At the transition-state theory with Eckart tunneling on r2SCAN-D4//ωB97X-D3(BJ) level, the gas-phase ligand exchange SiH3N(CH3)2 + SiH(CH3)3 → SiH4 + Si(CH3)3(N(CH3)2) (remark: not checked against measurements) shows a log10 of the rate constant in cm³ molecule⁻¹ s⁻¹ (100 °C, high-pressure limit) of -31.7, a log10 of the rate constant in cm³ molecule⁻¹ s⁻¹ (200 °C, high-pressure limit) of -28.4, a log10 of the rate constant in cm³ molecule⁻¹ s⁻¹ (300 °C, high-pressure limit) of -26.2 and a log10 of the rate constant in cm³ molecule⁻¹ s⁻¹ (400 °C, high-pressure limit) of -24.6.
According to HSE06, Hf on Si's site next to Hf on Si's site in β-Si3N4 in P63/m (in its lowest form at each charge) (remark: the supercell may bias an open shell's anisotropy; not checked against measurements) has a lowest principal value of the elastic dipole (positive if it expands the crystal) (charge -1, Fermi level at the valence band top) of 28.5 eV, a middle principal value of the elastic dipole (positive if it expands the crystal) (charge -1, Fermi level at the valence band top) of 39.4 eV and a highest principal value of the elastic dipole (positive if it expands the crystal) (charge -1, Fermi level at the valence band top) of 54.7 eV.
According to collision-limit rate theory on r2SCAN-D4//ωB97X-D3(BJ), the gas-phase ligand exchange MoH3Cl2 + AlH3 → MoH4Cl + AlH2Cl (remark: not checked against measurements; no saddle was found, and the real rate may be far lower; the pair may lose H2 instead; one step's saddle wasn't found in DFT; the pair may be trapped as a complex) has a log10 of an upper bound on the rate constant in cm³ molecule⁻¹ s⁻¹ (100 °C, high-pressure limit) of -9.4, a log10 of an upper bound on the rate constant in cm³ molecule⁻¹ s⁻¹ (200 °C, high-pressure limit) of -9.3, a log10 of an upper bound on the rate constant in cm³ molecule⁻¹ s⁻¹ (300 °C, high-pressure limit) of -9.3 and a log10 of an upper bound on the rate constant in cm³ molecule⁻¹ s⁻¹ (400 °C, high-pressure limit) of -9.3.
At the PBEsol level, the band of the skeletal bend at N bonded to two C, Ge and Hf (mixed with the skeletal bend at Ge bonded to three Ge and N; skeletal bend at CH2 bonded to C and N; the 3rd highest in wavenumber of 3 such; one mode per cell) at the reacting site after the step Hf(NEtMe)4 → Hf(NEtMe)3* + NEtMe* on adsorbate-free Ge(100) with tilted dimers in a p(2×2) arrangement (1.3 nm² cell) (remark: not checked against measurements; another conformer than in r2SCAN+rVV10; the product may have lower forms; rough, from few k-points) shows an infrared intensity (per cell, summed over both in-plane directions) of 28 km/mol.
At the r2SCAN+rVV10 level, vacancy-compensated In-doped zinc-blende ZnO (In on 8.33% and vacancies on 4.17% of cation sites) (stress-free, one quasi-random Zn42In4O48 cell) (remark: not checked against measurements) shows a lattice constant a of 4.554 Å.
At the r2SCAN+rVV10 level, a surface Hf atom (bonded to 7 O; 2.6 Å below the adsorbate-free surface's top heavy atom) beside intact adsorbed Ta(NMe2)5 on amorphous HfO2 with 6.7 OH per nm² (coverage 0.84 per nm²) (remark: one small patch, and a learned potential made the glass; a bond of the surface opens) shows a shortest bond length Hf-O of 1.98 Å and a longest bond length Hf-O of 2.53 Å.
At the HSE06 ΔSCF on r2SCAN geometries level, the Si_Hf–Si_Hf center in HfSiO4 in I4_1/amd (charge 0, atom: Si with 5 O at 1.69 to 1.88 Å, part of the defect) (remark: such values missed their lab check; the frozen core may make Si's shifts 10 to 20% too large) shows a core-level Si 2p binding-energy shift (relative to the perfect crystal) of 1.90 eV.
At the LDA on r2SCAN+rVV10 geometries level, a P-3m1 hexagonal La2O3 (0001) film, free-standing, 6 cation layers (indexed on a 3.9 × 3.9 × 6.1 Å cell, 2×2 cell, bare, doped with 1 Al for La per 53 Å² cell, dopants in the outermost cation layer) (remark: not checked against measurements; includes a lasting rearrangement of the host) shows a solution energy (taking up corundum and giving off hexagonal La2O3) of 1.064 eV per Al and a change on doping in the vacuum-level step (face near the dopants minus far face) of -1.30 eV.
At the r2SCAN on HSE06 geometries level, Ga on As's site next to Si on As's site in zinc-blende GaAs in F-43m (charge 0, spin 1/2, about C1 symmetry, nucleus: As with 4 Ga at 2.46 to 2.48 Å, 3.82 Å from the atom with the most spin) (remark: sensitive to the k-mesh) shows a quadrupole coupling eQVzz/h of ⁷⁵As of 24.9 MHz and a net spin on the atom (in its Voronoi cell) of 0.036 electrons.
According to r2SCAN+rVV10//rev-vdW-DF2, an adlayer of Cp on Rh(100) (1.16 nm² cell) (remark: not checked against measurements; a forced packing, past saturation) has a mean formation energy per adsorbate (4.3 per nm², against CH4(g) and H2(g)) of 4.94 eV.
According to r2SCAN+rVV10, the band of the symmetric Mo-Si stretch of SiH bonded to three Mo (one mode per cell) at the reacting site before the step Cl* + SiH3* → SiH3Cl (earlier: SiH3Cl dissociates at its bond to Cl) on clean (110) surface of molybdenum (1.1 nm² cell) has a mean length of the stretching bonds of 2.536 Å and a Cartesian force constant between the bond's two atoms (along the bond) of 5.3 eV/Å².
At the LC-ωPBE-D3(BJ)/SMD//B3LYP-D4 level, the aqueous cleavage of the W-O bond of WO2(OH)-OWO2OH (a cluster model of WO3) by HO2⁻ (keeping its O-O bond) (3 further explicit waters, etchant at 1 mol/L, a path on which the metal first binds the new group) (remark: this method missed its lab check; the metal has fewer neighbors than in many solids, so may react far more easily than its film; the metal may hold too few waters; ωB97M-V's barriers on metals are below measured ones; forms with a further bridge, which can be much lower, were left out) shows a Gibbs energy barrier at 25 °C (largest rise from the reactants or any minimum reached first) of 47.1 kJ/mol and a log10 of the Eyring rate per bond in s⁻¹ (25 °C, 1 mol/L of etchant) of 4.5.
According to r2SCAN on HSE06 geometries, a vanadium-on-aluminum substitution in α-Al2O3 (charge +1, spin 1/2, about C1 symmetry, nucleus: V with 6 O at 1.80 to 2.00 Å, part of the defect and with the most spin) (remark: not checked against measurements) has a quadrupole coupling eQVzz/h of ⁵¹V of -8.27 MHz.
At the r2SCAN ΔSCF on r2SCAN+rVV10 geometries level, a Cl atom (bonded to 2 Ga of the surface) of reacted BCl3 (split into BCl2 (on Ga and O) and Cl (on Ga)) on bare β-Ga2O3 (010) surface (coverage 0.73 per nm²) (remark: not checked against measurements; the surface is metastable, as it has a lower form; other products may be lower) shows a core-level Cl 2p3/2 binding-energy shift (relative to Cl bonded to B in gaseous BCl3) of -1.69 eV, an initial-state part of the Cl 2p3/2 shift (relative to Cl bonded to B in gaseous BCl3) of 0.13 eV and a final-state (screening) part of the Cl 2p3/2 shift (relative to Cl bonded to B in gaseous BCl3) of -1.82 eV.
At the r2SCAN ΔSCF level, an In atom (with a share of the trapped electrons; neighbours O at 2.15, 2.19, 2.20 and 2.57 Å; nearest metal In at 2.93 Å; 1.46 Å from the defect) at an O vacancy (charge 0; the missing O was bonded to 2 In and 1 Ga; nearest metals In at 1.5 Å, In at 2.0 Å, Ga at 2.1 Å, Ga at 3.2 Å and Zn at 3.4 Å) in amorphous mixed oxide of indium, gallium and zinc in the atomic proportions 2:1:2 (remark: not checked against measurements; a learned potential made the glass) shows a core-level In 3d binding-energy shift (relative to its element's mean in the defect-free film) of -0.25 eV.
At the rev-vdW-DF2 level, Ir(Me-amd)(CO)2 adsorbed on Ir(111) precovered with 6.2 CN per nm² (1.61 nm² cell, Me-amd: N,N'-dimethylacetamidinate) (remark: the layer rearranges into a higher form than its reference, and a lower one may exist; the search may have missed a lower arrangement of the layer) shows a Ir-N bond length within the adsorbate of 2.07 Å, a longest C-N bond length within the adsorbate of 1.45 Å, a C-C bond length within the adsorbate of 1.48 Å, a longest Ir-C bond length within the adsorbate of 1.93 Å and a C-O bond length within the adsorbate of 1.14 Å.